Simulation summary

DFT-r2SCAN predicts that Au₄Pt₃Sr₂ (Fmmm) has a density of states at the Fermi level of 0.28 per eV per atom.
DFT-r2SCAN gives Mo₆SrSe₄S₄ (P1) a density of states at the Fermi level of 0.20 per eV per atom.
DFT-r2SCAN gives CuFe₅Hf₆ (Immm) a density of states at the Fermi level of 0.43 per eV per atom.
DFT-r2SCAN predicts that CaRh2Ga2 (I4/mmm) has a density of states at the Fermi level of 0.25 per eV per atom.